surface-hydroxylated m-HfO2(-111) (2.3 OH_t and 2.3 OH_br per nm²), surface Hf atom (bonded to 6 O, and to N of the adsorbate; 1.8 Å below the adsorbate-free surface's top heavy atom; one of 2 alike) beside the adsorbed product of the step O-H* + HfCp(NMe2)3 → O-Hf(NMe2)3* + CpH, 0.76 nm⁻² coverage
functional: r²SCAN+rVV10
remark: the product may have lower forms
distance from Hf to its nearest bonded O neighbour: 2.09 Å
Hf-O bond length (max): 2.28 Å
substrate–adsorbate bond distance d(Hf–N): 2.35 Å